We ran harmonic transition-state theory on r²SCAN+rVV10//rev-vdW-DF2 on SiBr* → Br* + Si* on Mo(111) (remark: the same calculation in rev-vdW-DF2 missed its lab check on barriers; no saddle, as the path falls straight to the products; a reactant or product has no intact minimum) and found that its log10 of the backward rate constant in s⁻¹ (300 °C, per site at unit coverages) is -2.2.
We ran harmonic transition-state theory on r²SCAN+rVV10//rev-vdW-DF2 on the reaction Ru(cod)(CO)3* → Ru(CO)3* + cod* on Ru(0001) (cod: 1,5-cyclooctadiene) (remark: the same calculation in rev-vdW-DF2 missed its lab check on barriers; a ligand is bound by another atom than usual) and found that its log10 of the backward rate constant in s⁻¹ (300 °C, per site at unit coverages) is -10.1.
When RhH(CO)₄* → Rh(CO)₄* + H* on Rh(111) precovered with 6.0 CO/nm² (slab cell with a surface area of 1.01 nm²) is calculated with harmonic transition-state theory on rev-vdW-DF2 (remark: this method missed its lab check on clean surfaces' barriers; a ligand is bound by another atom than usual; the layer rearranges into a higher form than its reference, and a lower one may exist), the log10 of the backward rate constant in s⁻¹ (300 °C, per site at unit coverages) is 4.0.
When the reaction SiH2I2* → SiH2I* + I* on Ni/Si-terminated NiSi(111) precovered with 8.6 CO per nm² (1.16 nm² cell) is calculated with harmonic transition-state theory on RPBE//rev-vdW-DF2 (remark: the surface itself rearranges; the layer rearranges into a higher form than its reference, and a lower one may exist), the log10 of the backward rate constant in s⁻¹ (300 °C, per site at unit coverages) is -8.3.